Computed values

At the PBEsol level, CuPt-ordered In<sub>2</sub>PAs shows an elastic constant C44 of 25.20 GPa, a Poisson's ratio (Hill average) of 0.293, a Vickers hardness (empirical estimate) of 4.319 GPa, a longitudinal speed of sound in a polycrystal of 4.338 km/s, a transverse speed of sound in a polycrystal of 2.346 km/s and an elastic Debye temperature of 260.5 K.
According to PBEsol, LuNi<sub>2</sub>B<sub>2</sub>C (I4/mmm) (under 4 GPa pressure) has a density of states within about 0.2 eV of the Fermi level of 0.484 states/eV per atom.
At the LDA level, scandium indium gallium sulfide (Sc<sub>2</sub>InGaS<sub>6</sub>) (Cm) (under biaxial strain of +1% in the (001) plane) shows an electron effective mass of 0.82 electron masses.
According to PET-OMat-S (machine-learned potential), MgGeP2 (Pna21) has a volume of 22.6 Å³ per atom.